We ran DFT (r2SCAN) on Fe incorporated on the Sn sublattice in rutile SnO2 (in its lowest form at each charge) (remark: the supercell may bias an open shell's anisotropy; not checked against measurements) and found that its min eig(P_ij), elastic dipole tensor, q = +1, E_F − E_VBM = 0 (positive for expansion) is -15.9 eV, its elastic dipole tensor, middle principal component, q = +1, E_F at VBM, positive if the defect expands the lattice is -14.3 eV and its P_max(q = +1, E_F = E_VBM), largest eigenvalue of the elastic dipole tensor (positive = expansion) is -9.5 eV.